First-principles data

When AuGaCl4 (C2/m) is calculated with PBE+D3(BJ), the cell volume per atom is 23.4 Å³ per atom.
When ScTaO4 (I-4m2) (+3% uniaxial strain along [100]) is calculated with PBEsol, the cell volume per atom is 13.3 Å³ per atom.
When MoOs2Al (Fm-3m) is calculated with PBE (remark: doubtful: it includes the strain energy of another functional's geometry), the enthalpy of formation is -0.10 eV/atom.
We ran PBE on Zn2As3I (C2/c) (+1.5% uniaxial strain along [010], other dimensions held) and found that its calculated Eg^dir is 1.160 eV.
We ran r2SCAN on HfZrNbN₃ (I4mm) (+1% equibiaxial strain in (110)) and found that its a-axis length is 3.189 Å, its lattice constant c is 13.77 Å, its theoretical density is 9.597 g/cm³, its avg. NN distance rNN is 2.211 Å, its minimum distance from Nb to its nearest neighbors is 2.246 Å and its d_max from Nb to its first coordination shell is 2.375 Å.
We ran PBEsol on Ir₃Co₅ (Fmm2) (-3.6% equibiaxial strain in (100)) and found that its a-axis length is 5.365 Å, its b lattice parameter is 7.999 Å, its lattice constant c is 8.534 Å, its theoretical density is 15.80 g/cm³, its avg. NN distance rNN is 2.456 Å and its minimum distance from Ir to its nearest neighbors is 2.446 Å.
When B-tantalum(V) oxide is calculated with optB88-vdW, the electron band mass is 1.94 m0.
When ZnSn₂O₅ (Cmcm) is calculated with PBEsol, the electron band mass is 0.20 m0.